crystal  system  method  remark  result
Ge vacancy near the interface of pseudomorphic Si₀.₇₅Ge₀.₂₅ on Si(001)  4.9 Å into the Si0.75Ge0.25 from interface 1, at a site bonded to 1 Ge + 3 Si  HISS  one site in one model; one charge is only metastable; the same calculation in HSE06 missed its lab check  (+2/+1) charge transition level above the VBM of Si₀.₇₅Ge₀.₂₅ -0.14 eV
c-boron nitride  substitutional beryllium impurity at the boron site (BeB)  DD-RSH-CAM  -  closest beryllium–nitrogen distance, charge state 0 1.61 Å; displacement of Be from the lattice site in charge state 0 0.12 Å; closest beryllium–nitrogen distance, charge state -1 1.64 Å; displacement of Be from the lattice site in charge state -1 0.00 Å
reaction cyclo[CH2CH2CH2CH2CH2]* → cyclo[CH2CH2CH2CH2CH]* + H* on Al-terminated γ-TiAl(110)  -  harmonic transition-state theory on r²SCAN+rVV10//rev-vdW-DF2  the same calculation in rev-vdW-DF2 missed its lab check on barriers; the slab's lower magnetic state isn't used  log10(k_f/s⁻¹) at 200 °C -1.9; log10(k_f/s⁻¹) at 300 °C 0.5; log10(k_f/s⁻¹) at 400 °C 2.2; common logarithm of the rate constant of the back reaction in s⁻¹ per site, at 300 °C and unit coverages 2.4; log10 of the reaction probability per gas-surface collision at 300 °C -12.3
a-In–Ga–Zn–O with cation ratio In:Ga:Zn = 1:3:2  Ga atom (bonded to 4 O; 3.41 Å from the defect) at an O vacancy (charge 0; the missing O was bonded to 2 Ga and 1 Zn; nearest metals Ga at 1.5 Å, Ga at 1.8 Å, Zn at 2.7 Å, Ga at 3.4 Å and Zn at 3.5 Å)  DFT-r2SCAN  such values missed their lab check; a learned potential made the glass  ⁷¹Ga NMR quadrupolar coupling parameter C_Q -12.0 MHz; electric field gradient asymmetry parameter 0.66
gaseous GeHCl⁺  doublet, cation of: chlorogermylene  ωB97X-D3(BJ)  -  Ge partial atomic charge (Hirshfeld) 0.80 e; H partial atomic charge (Hirshfeld) 0.08 e; Cl partial atomic charge (Hirshfeld) 0.11 e; unpaired spin population on germanium from Hirshfeld analysis 0.64; unpaired spin population on hydrogen from Hirshfeld analysis 0.20; unpaired spin population on chlorine from Hirshfeld analysis 0.16
(0001) face of bare ruthenium  ordered monolayer of the sulfonic acid C4H10O3S (R-SO3H → RSO3* + ½ H2, R = butyl), 4.54 molecules per nm², 2 per cell  r²SCAN+rVV10 on rev-vdW-DF2 geometries  not checked against measurements  per-molecule reaction energy ΔE_r (from the uncoated surface and gaseous reactant, ΔE_r < 0 favorable) -2.43 eV; substrate workfunction (WF) before SAM deposition 5.16 eV
Q³ α-cristobalite SiO₂(101) surface (4.9 SiOH nm⁻²)  band of the torsion of OH bonded to Si (the higher in wavenumber of 2 such; one mode per cell) at the reacting site after the step O-H* + SiPh(OMe)3 → O-SiPh(OMe)2* + MeOH, 1.6 nm² cell  r²SCAN+rVV10  not checked against measurements; the product may have lower forms  surface-normal component of the infrared intensity per cell 0.8 km/mol
breaking of the silicon-silicon bond in SiH₂(OH)-SiF₃ (a molecular model of silicon) by liquid water  3 further explicit waters, in pure water, an alternative to the lowest path found, associative path  r²SCAN-D4/SMD//B3LYP-D4  this method missed its lab check; the vibrations don't confirm a saddle  activation free energy at 25 °C (largest rise from the reactants or any earlier minimum) 58.9 kJ mol⁻¹